DFT results

clean NiSi(010) (Pnma setting, b the shortest axis), surface Ni atom (bonded to 6 Si, and to Ru of the adsorbate; 1.3 Å below the adsorbate-free surface's top heavy atom) beside intact adsorbed RuCp2, adsorbed at an areal density of 0.89/nm² / r2SCAN on r2SCAN+rVV10 geometries (remark: the thin slab distorts; the surface is metastable, as it has a lower form; partly dissociated, with a bond stretched by over 18%) / Bader atomic charge q(Ni) in the electronic ground state: -0.43 e / Bader charge on Ni in the core-hole state, including the charge of the hole: -0.04 e
Ni(111) (clean surface), surface Ni atom (bonded to H and 9 Ni; level with the adsorbate-free surface's top heavy atom; one of 2 alike) beside the adsorbed product of the step N2H4 → NHNH2* + H* (N2H4 dissociates at a bond to H), adsorbed at an areal density of 1.20/nm² / r2SCAN on r2SCAN+rVV10 geometries (remark: the product may have lower forms) / Bader atomic charge q(Ni) in the electronic ground state: 0.02 e / Bader charge on Ni in the core-hole state, including the charge of the hole: 0.18 e / ground-state local spin moment of Ni: 0.61 μ_B / site-resolved Ni spin moment after core-hole creation: -0.03 μ_B